compound	symmetry	theory	result
Ag$_{3}$Cr(NH$_{3}$)$_{6}$(CN)$_{6}$·2H$_{2}$O	P$\bar{1}$	r²SCAN+rVV10	root mean square displacement (RMSD) of N along the crystallographic a axis at 298 K 0.192 Å; rms displacement of N along the b axis at 298 K 0.181 Å; root-mean-square displacement of nitrogen along the c axis at 298 K 0.187 Å; root mean square displacement (RMSD) of H along the crystallographic a axis at 298 K 0.253 Å; rms displacement of H along the b axis at 298 K 0.242 Å; root-mean-square displacement of hydrogen along the c axis at 298 K 0.255 Å
CaCoP4O12	C2/c	r²SCAN+U	root mean square displacement (RMSD) of P along the crystallographic a axis at 298 K 0.085 Å; rms displacement of P along the b axis at 298 K 0.083 Å; root-mean-square displacement of phosphorus along the c axis at 298 K 0.103 Å; root mean square displacement (RMSD) of O along the crystallographic a axis at 298 K 0.114 Å; rms displacement of O along the b axis at 298 K 0.119 Å; root-mean-square displacement of oxygen along the c axis at 298 K 0.124 Å